DFT results

Au3Cd5 (space group C2/c), Zn substituting for Cd (6-fold site), 1 in 20
functional: GGA-PBEsol
substitution energy E$_{sub}$: -0.1 eV

delta-Pd2Al3 (space group P-3m1), Lu substituting for Pd, 1 in 12
functional: r²SCAN
substitution energy E$_{sub}$: 3.4 eV

InGaS$_{3}$ (indium gallium sulfide) (space group P6$_{1}$), Hf substituting for In, 1 in 6
functional: optB88-vdW
remark: doubtful: it includes the strain energy of another functional's geometry
substitution energy E$_{sub}$: -1.6 eV

Hf$_{2}$SSe$_{5}$Ti (space group P3m1), Br substituting for S, 1 in 4
functional: PET-OMat-S+D3(BJ) (machine-learned potential)
substitution energy E$_{sub}$: 0.2 eV

In2Al2AsSb3 (space group Cm), P substituting for As (next to 3 Al and 1 In), 1 in 6
functional: r²SCAN
substitution energy E$_{sub}$: 0.2 eV

Ta-W-Cr compound Ta$_{3}$W$_{4}$Cr (space group P4/mmm), Mn substituting for Cr, 1 in 4
functional: r²SCAN
substitution energy E$_{sub}$: 0.2 eV

Ru-Al compound RuAl$_{2}$ (space group I4/mmm), Ag substituting for Al, 1 in 18
functional: HSE
remark: doubtful: it includes the strain energy of another functional's geometry
substitution energy E$_{sub}$: 2.5 eV

monoclinic magnesium wolframate, Sc substituting for W, 1 in 4
functional: HSE
remark: doubtful: it includes the strain energy of another functional's geometry
substitution energy E$_{sub}$: 3.7 eV

PSb$_{3}$Sn$_{2}$Zn$_{2}$ (space group C2), Ga substituting for Sn, 1 in 8
functional: r2SCAN-L
remark: doubtful: it includes the strain energy of another functional's geometry
substitution energy E$_{sub}$: -0.2 eV

Bi$_{2}$Sb$_{4}$Te$_{9}$ (space group P3m1), Pb substituting for Sb (site 2 of 4), 1 in 12
functional: r²SCAN
remark: doubtful: it includes the strain energy of another functional's geometry
substitution energy E$_{sub}$: -0.4 eV

Hf$_{2}$ZrTiN$_{4}$ (hafnium zirconium titanium nitride) (space group P3m1), C substituting for N (next to 6 Hf), 1 in 16
functional: HSE
substitution energy E$_{sub}$: 1.8 eV

CuInSe$_{4}$Si (space group I-4), Ga substituting for Si, 1 in 5
functional: r2SCAN+D4
substitution energy E$_{sub}$: 0.2 eV

CaVB4 (space group P6/mmm), Nb substituting for V, 1 in 4
functional: TPSS
remark: doubtful: it includes the strain energy of another functional's geometry
substitution energy E$_{sub}$: -0.2 eV

Hf-Pt-Sn compound Hf$_{6}$PtSn (space group Pm-3), Ir substituting for Pt, 1 in 4
functional: r²SCAN
substitution energy E$_{sub}$: 0.5 eV

Al$_{5}$As$_{2}$InSb$_{4}$ (space group P3m1), Sn substituting for Sb (site 3 of 4), 1 in 12
functional: r2SCAN-L
remark: doubtful: it includes the strain energy of another functional's geometry
substitution energy E$_{sub}$: 1.1 eV

ilmenite CdSnO3 (space group R-3), Si substituting for O, 1 in 24
functional: HSE
substitution energy E$_{sub}$: 5.5 eV

TiNi$_{5}$Si (titanium nickel silicide) (space group P4/mmm), Ag substituting for Ni (12-fold site), 1 in 20
functional: GGA-PBEsol
substitution energy E$_{sub}$: 1.7 eV

Zr-Ni-Cu-Al compound ZrNiCuAl (space group F-43m), Ga substituting for Al, 1 in 8
functional: HSE
substitution energy E$_{sub}$: 0.1 eV

A15 IrNb$_{3}$, Co substituting for Nb, 1 in 24
functional: r2SCAN+rVV10
substitution energy E$_{sub}$: 1.4 eV

CaCu$_{2}$O$_{4}$ (calcium copper oxide) (space group Pmna), Cd substituting for Cu, 1 in 8
functional: r2SCAN+D4
remark: doubtful: it includes the strain energy of another functional's geometry
substitution energy E$_{sub}$: 0.7 eV

chalcopyrite zinc germanium diarsenide, Si substituting for Zn, 1 in 16
functional: PET-OMat-S (machine-learned potential)
substitution energy E$_{sub}$: 1.1 eV

HfRh4Zn2Si (space group P4/mmm), Sb substituting for Si, 1 in 4
functional: r2SCAN+SOC
remark: doubtful: it includes the strain energy of another functional's geometry
substitution energy E$_{sub}$: 1.5 eV

BiGaSb$_{2}$Se$_{6}$, Cd substituting for Ga in a sheet, 1 in 4
functional: LDA
remark: doubtful: it includes the strain energy of another functional's geometry
substitution energy E$_{sub}$: 0.1 eV

B-type yttrium sesquioxide, Si substituting for O (site 3 of 5), 1 in 27
functional: r2SCAN+D3(BJ)-ATM
substitution energy E$_{sub}$: 10.6 eV

SrCaPd4Sn2 (space group P-6m2), Na substituting for Ca, 1 in 4
functional: PET-OMAD-S (machine-learned potential)
substitution energy E$_{sub}$: 1.6 eV

V$_{3}$As$_{2}$ (vanadium arsenide) (space group P4/m), Bi substituting for As (8-fold site), 1 in 16
functional: GGA-PBEsol
substitution energy E$_{sub}$: 2.2 eV

HgZn5S3Se3 (space group Pm), P substituting for S (next to 2 Hg and 2 Zn), 1 in 6
functional: GGA-PBEsol
substitution energy E$_{sub}$: 1.7 eV

triiron tetraoxide (space group Amm2), Ni substituting for Fe (site 1 of 2), 1 in 18
functional: r2SCAN+rVV10
remark: doubtful: it includes the strain energy of another functional's geometry
substitution energy E$_{sub}$: 0.6 eV

MnPd$_{5}$S (manganese palladium sulfide) (space group P4/mmm), vanadium substituting for Mn, 1 in 4
functional: optPBE-vdW
remark: doubtful: it includes the strain energy of another functional's geometry
substitution energy E$_{sub}$: 0.2 eV

BaPt$_{2}$P (barium platinum phosphide) (space group I4$_{1}$/amd), S substituting for P, 1 in 8
functional: GGA-PBEsol
substitution energy E$_{sub}$: -0.2 eV

GST-124 (space group R3m), Zn substituting for Ge, 1 in 4
functional: rVV10
substitution energy E$_{sub}$: -0.3 eV

In$_{2}$GaSb$_{3}$ (indium gallium antimonide) (space group P3m1), Hg substituting for Ga (site 1 of 2), 1 in 8
functional: HSE
remark: doubtful: it includes the strain energy of another functional's geometry
substitution energy E$_{sub}$: 0.7 eV